Simulation summary

| compound | system | functional | remark | substitutional energy [eV] |
|---|---|---|---|---|
| AlB2-type niobium diboride | magnesium atom occupying a niobium lattice site (Mg_Nb), 1 in 8 | r2SCAN meta-GGA | doubtful: it includes the strain energy of another functional's geometry | 0.99 |